DFT results

Ni<sub>4</sub>Co<sub>3</sub>V<sub>9</sub>B<sub>18</sub>N<sub>18</sub>Cl<sub>32</sub> (P3m1) by r²SCAN+rVV10 => shear modulus G 28 GPa, E 73 GPa
Cu(SO<sub>2</sub>)<sub>4</sub>(AsF<sub>6</sub>)<sub>2</sub> (P2<sub>1</sub>/c) by a test of r²SCAN+rVV10's magnetic order (no splitting calculated) (remark: not an altermagnet, but too close in energy to one to be ranked) => average altermagnetic spin splitting (HSE06) 0.000 eV
LaVS<sub>4</sub> (P-1) by r²SCAN+rVV10 (remark: the magnetic order is undecided) => magnetization M 0.16 μB per atom
TlTi<sub>2</sub>O<sub>2</sub> (I4/mmm) by r2SCAN => formation enthalpy -1.94 eV/atom
MoGe (P4/nmm), no spin by r²SCAN+rVV10 => density 9.33 g/cm3, cohesive energy 5.15 eV/atom, Fermi-level density of states 0.237 per eV per atom
ZnNi<sub>2</sub>ZrO<sub>5</sub> (Cmcm) by r²SCAN+U => highest magnetic moment on any atom 1.67 Bohr magnetons, saturation magnetization 0.00 T, min(E<sub>non</sub>-FM) − E<sub>FM</sub> -3 meV per magnetic atom
SnSe (P-3m1) by vdW-DF3-opt2 => formation enthalpy -0.34 eV/atom [expt.: SnSe (Pnma): formation enthalpy -21.5 kcal/mol, or -0.466 eV/atom (298 K)]
Ba3SiO (Pnma), (100) surface by r²SCAN+rVV10 => surface energy per unit area 0.58 J m-2
Sb<sub>2</sub>Te<sub>2</sub>S (Pnma), (101) surface plane by r²SCAN+rVV10 => surface energy per unit area 0.18 J m-2
Sr<sub>2</sub>HfS<sub>4</sub> (P2<sub>1</sub>/c) by r²SCAN+rVV10 => calculated band gap E<sub>g</sub> 1.86 eV
MnInO<sub>2</sub>(BO<sub>3</sub>) (Pnna) by r²SCAN+U => formation enthalpy -2.12 eV/atom
V3Tc3MnRu (R3m) by r²SCAN+rVV10 => formation enthalpy -0.35 eV/atom
Zn<sub>2</sub>InAlS<sub>5</sub> (P31m) by optB86b-vdW => mean atomic volume 20.4 Å3/atom
Ag<sub>2</sub>ScCl<sub>7</sub> (C2/m) by r²SCAN+rVV10 => mean atomic volume 24.7 Å3/atom
Ca<sub>2</sub>Sn (P6<sub>3</sub>/mmc) by r2SCAN => mean atomic volume 30.0 Å3/atom
NiCr<sub>3</sub>O<sub>6</sub> (Pc) by r²SCAN+U => highest magnetic moment on any atom 2.34 Bohr magnetons, min(E<sub>non</sub>-FM) − E<sub>FM</sub> -12 meV per magnetic atom